Computed values

Cl–H bond scission in adsorbed HCl on Rh(111) with a Cl precoverage of 4.0 × 10^14 cm⁻², simulation cell of 1.01 nm² in the surface plane; rev-vdW-DF2 (remark: this method missed its lab check on clean surfaces' barriers; the saddle is mainly another motion than the bond's breaking; the clean surface's value is doubtful); transition-state energy relative to that on the clean surface, both referenced to the gas phase 0.03 eV
MoO2F(ads) → MoO2(ads) + F(ads) on Mo(110) at a C precoverage of 7.1 nm⁻², simulation cell of 1.12 nm² in the surface plane; RPBE//rev-vdW-DF2 (remark: the layer has a lower arrangement that the search missed; the barrier may be too high, as the path starts above the reactants' lowest state; the surface itself rearranges; the search may have missed a lower arrangement of the layer; may include a further rebuilding of the surface; DFT didn't follow the whole path); transition-state energy relative to that on the clean surface, both referenced to the gas phase -0.68 eV
the reaction C2H2* → 2 CH* on Ir(111) precovered with 16.5 Si per nm², 1.03 nm² cell; RPBE//rev-vdW-DF2 (remark: the layer has a lower arrangement that the search missed; the surface itself rearranges; the layer is metastable; the clean surface's value is doubtful); transition-state energy relative to that on the clean surface, both referenced to the gas phase 0.92 eV
the reaction Ru(C6H6)(chd)* → Ru(C6H6)* + chd* on Ru(0001) precovered with 7.5 O per nm², 1.59 nm² cell, chd: 1,3-cyclohexadiene; rev-vdW-DF2 (remark: this method missed its lab check on clean surfaces' barriers; the clean surface's value is doubtful; it binds differently on the clean surface); transition-state energy relative to that on the clean surface, both referenced to the gas phase 2.49 eV
the reaction MoBr2* → MoBr* + Br* on Si-terminated tetragonal MoSi2(112) precovered with 12.1 O per nm², 1.24 nm² cell; RPBE//rev-vdW-DF2 (remark: the layer has a lower arrangement that the search missed; the saddle has no imaginary mode on a rigid slab; the surface itself rearranges; may include a further rebuilding of the surface); transition-state energy relative to that on the clean surface, both referenced to the gas phase 2.82 eV